{"compound": "substitutional B on the Si site with added H near the SiO2/4H-SiC{0001} interface", "system": "3.7 Å into the 4H-SiC from its (0001) silicon-face interface with SiO2 (interface 1)", "method": "DFT (r2SCAN)", "remark": "one site in one model; one charge is only metastable; the same calculation in HSE06 missed its lab check", "(0/-1) charge transition level above the VBM of 4H-SiC [eV]": 2.99}